(110) monoclinic Ni$_{5}$O$_{8}$ surface (C2/m), terminated by O over O, from the bulk band edges
functional: r2SCAN+U
electron affinity: 4.97 eV